First-principles data

Within HSE, Ta on Hf's site in HfO2 in Pca21 (charge 0, spin 1/2, about C1 symmetry, nucleus: O with 3 Hf at 2.03 to 2.14 Å, 3.47 Å from the atom with the most spin) (remark: the electron may be partly the host's own) is found to have an oxygen-17 hyperfine interaction tensor eigenvalue closest to zero of -5.08 MHz, an intermediate-magnitude principal value of the ¹⁷O hyperfine tensor of -5.11 MHz, a principal component of A(¹⁷O) with the largest absolute value of -7.94 MHz and a core-polarization contribution to the ¹⁷O isotropic hyperfine coupling constant of 0.51 MHz.
A Rh atom occupying a Hf lattice site in HfZrO4 in Pc (polar orthorhombic phase, Hf and Zr in alternate (001) planes, charge -2, spin 1/2, about C1 symmetry, nucleus: O with 1 Hf at 2.03 Å and 2 Zr at 2.03 to 2.12 Å, 2.83 Å from the atom with the most spin) was studied in HSE, where its oxygen-17 hyperfine interaction tensor eigenvalue closest to zero equals -9.03 MHz, its intermediate-magnitude principal value of the ¹⁷O hyperfine tensor equals -9.08 MHz, its principal component of A(¹⁷O) with the largest absolute value equals -13.9 MHz and its core-polarization contribution to the ¹⁷O isotropic hyperfine coupling constant equals 0.86 MHz.
The N–Ga complex (N_O–Ga_Al) in corundum (Al2O3) (charge 0, spin 1/2, about C1 symmetry, nucleus: O with 4 Al at 1.87 to 2.03 Å, 2.69 Å from the atom with the most spin) was studied in HSE, where its oxygen-17 hyperfine interaction tensor eigenvalue closest to zero equals -7.23 MHz, its intermediate-magnitude principal value of the ¹⁷O hyperfine tensor equals -7.24 MHz, its principal component of A(¹⁷O) with the largest absolute value equals -28.7 MHz and its core-polarization contribution to the ¹⁷O isotropic hyperfine coupling constant equals 5.55 MHz.